Simulation summary

A Ga atom (neighbours O at 1.84, 1.86, 1.88 and 1.88 Å; nearest metal In at 3.06 Å; 2.42 Å from the defect) at an O vacancy holding two H (charge +1; as two H on metals; the missing O was bonded to 2 In, 1 Ga and 1 Zn; nearest metals Ga at 1.7 Å, Zn at 2.0 Å, In at 2.6 Å, In at 2.9 Å and Ga at 3.1 Å) in underdense amorphous InGaZnO4 of density 5.53 g/cm³ was studied in HSE06 on r2SCAN geometries (remark: a learned potential made the glass; the structure isn't a minimum in HSE06; this form is never the stable one in HSE06), where its s-projected atomic spin population (PAW sphere) equals -0.003 electrons, its atomic p spin population (PAW sphere) equals -0.005 electrons and its d-orbital spin population in the atom's PAW sphere equals 0.000 electrons.

Within r²SCAN, an O atom (neighbours Ga at 1.85 Å (which has 3 O), Zn at 2.00 Å (4 O), Zn at 2.12 Å (5 O), In at 2.26 Å (6 O); 3.03 Å from the defect) at an O vacancy (charge +1; the missing O was bonded to 2 In, 1 Ga and 1 Zn; nearest metals Ga at 1.9 Å, In at 2.1 Å, Zn at 2.5 Å, In at 2.7 Å and Ga at 3.0 Å) in amorphous In-Ga-Zn oxide (In:Ga:Zn = 1:1:2) (remark: a learned potential made the glass; this form is never the stable one in HSE06) is found to have a s-projected atomic spin population (PAW sphere) of 0.004 electrons and an atomic p spin population (PAW sphere) of 0.041 electrons.

Within r²SCAN, a Ga atom (neighbours O at 1.86, 1.86, 1.87 and 1.95 Å; nearest metal Ga at 3.05 Å; 4.72 Å from the defect) at an O vacancy (charge +1; the missing O was bonded to 2 Ga and 1 Zn; nearest metals Ga at 1.8 Å, Ga at 2.1 Å, Zn at 2.4 Å, Ga at 2.8 Å and Ga at 3.2 Å) in amorphous gallium zinc oxide with an atomic Ga:Zn ratio of 5:1 (remark: a learned potential made the glass; this form is never the stable one in HSE06) is found to have a s-projected atomic spin population (PAW sphere) of 0.011 electrons, an atomic p spin population (PAW sphere) of 0.005 electrons and a d-orbital spin population in the atom's PAW sphere of 0.002 electrons.

Within HSE06 on r2SCAN geometries, an O atom (neighbours Ga at 1.91 Å (which has 4 O), Ga at 1.94 Å (5 O), Ga at 1.96 Å (4 O); 2.39 Å from the defect) at an O vacancy (charge +1; the missing O was bonded to 2 Ga; nearest metals Ga at 1.7 Å, Ga at 1.9 Å, Ga at 3.0 Å, Ga at 3.5 Å and Ga at 3.6 Å) in amorphous Ga2O3 (remark: a learned potential made the glass; this form is never the stable one in HSE06) is found to have a s-projected atomic spin population (PAW sphere) of 0.004 electrons and an atomic p spin population (PAW sphere) of 0.062 electrons.

Within HSE06 on r2SCAN geometries, a Zn atom (neighbours O at 1.92, 1.96 and 1.96 Å; nearest metal Zn at 3.02 Å; 1.78 Å from the defect) at an O vacancy (charge +1; the missing O was bonded to 1 Ga and 3 Zn; nearest metals Zn at 1.8 Å, Ga at 1.8 Å, Zn at 2.4 Å, Zn at 2.7 Å and Zn at 3.3 Å) in In-Ga-Zn oxide (amorphous, 1:3:6 metal atomic ratio) (remark: a learned potential made the glass; this form is never the stable one in HSE06) is found to have a s-projected atomic spin population (PAW sphere) of 0.020 electrons, an atomic p spin population (PAW sphere) of 0.029 electrons and a d-orbital spin population in the atom's PAW sphere of 0.010 electrons.

Within r²SCAN, an O atom (neighbours Ga at 1.82 Å (which has 4 O), In at 2.11 Å (5 O), In at 2.14 Å (4 O); 3.98 Å from the defect) at an O vacancy holding one H (charge 0; as H on metal; the missing O was bonded to 1 In, 1 Ga and 1 Zn; nearest metals Ga at 1.8 Å, In at 2.1 Å, Zn at 2.5 Å, Ga at 2.9 Å and Zn at 3.1 Å) in amorphous In-Ga-Zn oxide (In:Ga:Zn = 1:2:1) (remark: a learned potential made the glass; it may ionize in a larger cell; this form is never the stable one in HSE06) is found to have a s-projected atomic spin population (PAW sphere) of 0.011 electrons and an atomic p spin population (PAW sphere) of 0.041 electrons.

A Zn atom (neighbours O at 1.88, 1.96 and 1.98 Å; nearest metal Zn at 2.74 Å; 2.07 Å from the defect) at an O vacancy (charge +1; the missing O was bonded to 1 Ga and 2 Zn; nearest metals Ga at 1.8 Å, Zn at 2.1 Å, Zn at 2.3 Å, Zn at 3.2 Å and Ga at 3.4 Å) in amorphous gallium zinc oxide with an atomic Ga:Zn ratio of 1:2 was studied in LAK on r2SCAN geometries (remark: a learned potential made the glass; it may ionize in a larger cell; this form is never the stable one in HSE06), where its s-projected atomic spin population (PAW sphere) equals 0.018 electrons, its atomic p spin population (PAW sphere) equals 0.019 electrons and its d-orbital spin population in the atom's PAW sphere equals 0.010 electrons.

A Ga atom (neighbours O at 1.83, 1.88, 1.95 and 2.07 Å; nearest metal Ga at 2.99 Å; 1.67 Å from the defect) at an O vacancy (charge +1; the missing O was bonded to 3 Ga; nearest metals Ga at 1.7 Å, Ga at 1.7 Å, Zn at 3.1 Å, Ga at 3.3 Å and Zn at 3.3 Å) in amorphous In-Ga-Zn oxide (In:Ga:Zn = 1:3:2) was studied in LAK on r2SCAN geometries (remark: a learned potential made the glass; this form is never the stable one in HSE06), where its s-projected atomic spin population (PAW sphere) equals 0.013 electrons, its atomic p spin population (PAW sphere) equals 0.024 electrons and its d-orbital spin population in the atom's PAW sphere equals 0.013 electrons.

An O atom (neighbours Zn at 1.95 Å (which has 4 O), Zn at 1.97 Å (4 O), Zn at 1.98 Å (4 O), Zn at 2.00 Å (5 O); 2.35 Å from the defect) at interstitial H (charge 0; as H on metal; nearest metals Zn at 1.7 Å, Zn at 1.8 Å, Zn at 2.8 Å, Zn at 2.9 Å and In at 2.9 Å) in amorphous indium zinc oxide with an atomic In:Zn ratio of 1:3 was studied in r²SCAN (remark: a learned potential made the glass; the structure isn't a minimum in HSE06; this form is never the stable one in HSE06), where its s-projected atomic spin population (PAW sphere) equals 0.005 electrons and its atomic p spin population (PAW sphere) equals 0.140 electrons.

Within LAK on r2SCAN geometries, a Zn atom (neighbours O at 1.98, 2.03, 2.06 and 2.08 Å; H at 1.80 Å; nearest metal Zn at 2.86 Å; 1.8 Å from the defect) at interstitial H (charge 0; as H on metal; nearest metals Zn at 1.7 Å, Zn at 1.8 Å, Zn at 3.0 Å, Zn at 3.2 Å and Zn at 3.3 Å) in amorphous gallium zinc oxide with an atomic Ga:Zn ratio of 1:5 (remark: a learned potential made the glass; this form is never the stable one in HSE06) is found to have a s-projected atomic spin population (PAW sphere) of -0.009 electrons, an atomic p spin population (PAW sphere) of -0.003 electrons and a d-orbital spin population in the atom's PAW sphere of 0.059 electrons.

An O atom (neighbours Zn at 1.85 Å (which has 4 O), Zn at 1.93 Å (4 O), In at 2.12 Å (6 O); 2.59 Å from the defect) at interstitial H (charge 0; as H on metal; nearest metals Zn at 1.7 Å, In at 1.9 Å, In at 3.4 Å, In at 3.5 Å and Zn at 3.6 Å) in In-Ga-Zn oxide (amorphous, 3:1:1 metal atomic ratio) was studied in HSE06 on r2SCAN geometries (remark: a learned potential made the glass; the structure isn't a minimum in HSE06; this form is never the stable one in HSE06), where its s-projected atomic spin population (PAW sphere) equals 0.004 electrons and its atomic p spin population (PAW sphere) equals 0.122 electrons.

Within r²SCAN, an In atom (neighbours O at 2.07, 2.09, 2.10, 2.17 and 2.34 Å; nearest metal Ga at 3.26 Å; 5.02 Å from the defect) at an O vacancy (charge +1; the missing O was bonded to 1 In and 2 Ga; nearest metals Ga at 1.5 Å, Ga at 2.5 Å, In at 2.6 Å, In at 3.4 Å and Ga at 3.6 Å) in amorphous In-Ga oxide (In:Ga = 1:5) (remark: a learned potential made the glass; this form is never the stable one in HSE06) is found to have a s-projected atomic spin population (PAW sphere) of 0.004 electrons, an atomic p spin population (PAW sphere) of 0.003 electrons and a d-orbital spin population in the atom's PAW sphere of 0.001 electrons.